{"formula": "V-Al compound V3Al", "sg": "Cmmm, #65", "case": "(0 1 0) face, 8.5 Å thick layer", "xc": "WC", "DOS within ~0.2 eV of E_F [states/eV per atom]": 0.987}
{"formula": "BaGa2Ge2 (barium gallium germanide)", "sg": "Cmcm, #63", "case": "(1 0 0) face, 8.8 Å thick layer", "xc": "optB88-vdW", "DOS within ~0.2 eV of E_F [states/eV per atom]": 0.307}
{"formula": "Ca-Y compound CaY8", "sg": "I4/mmm, #139", "xc": "DFT (r2SCAN)", "DOS within ~0.2 eV of E_F [states/eV per atom]": 1.743}
{"formula": "La3Ag4Sn2Ge2 (lanthanum silver tin germanide)", "sg": "C2/m, #12", "case": "(1 1 0) face, 12.9 Å thick layer", "xc": "DFT (r2SCAN)", "DOS within ~0.2 eV of E_F [states/eV per atom]": 0.556}
{"formula": "B8 aluminum phosphide", "xc": "MGGAC", "DOS within ~0.2 eV of E_F [states/eV per atom]": 0.072}
{"formula": "Ca5LaN4 (calcium lanthanum nitride)", "sg": "C2/m, #12", "xc": "vdW-DF3-opt1", "DOS within ~0.2 eV of E_F [states/eV per atom]": 0.236}
{"formula": "Ir-Ga compound IrGa2", "sg": "P-62m, #189", "case": "(10-10) face, 12.3 Å thick layer", "xc": "DFT (r2SCAN)", "DOS within ~0.2 eV of E_F [states/eV per atom]": 0.390}
{"formula": "Mg-Sc-Pd-Au compound Mg3Sc3Pd2Au", "sg": "P-62m, #189", "case": "(10-10) face, 12.4 Å thick layer", "xc": "hybrid DFT (HSE06)", "DOS within ~0.2 eV of E_F [states/eV per atom]": 0.660}